MoFe2Rh5 (I4/mmm) by DFT-r2SCAN => states at the Fermi level 0.65 per eV per atom
BaSr2Fe2O6 (I4/mmm) by DFT-HSE06 => calculated least direct gap 3.13 eV